Simulation summary

Compound & Space group & Functional & Shear modulus G [GPa] & Young's modulus [GPa] & Poisson ratio & Mass per unit volume [g/cc] & Bulk modulus of elasticity [GPa] & Universal elastic anisotropy index \\
\hline
BiTaS$_4$ & C2/m & r2SCAN+rVV10 & 24.8 & 60.4 & 0.22 & 6.09 & 26.7 & 5.0 \\
Y$_6$CO$_3$N$_2$ & C2/m & DFT-r2SCAN & 110 & 266 & 0.22 & 5.92 & 156 & 0.02 \\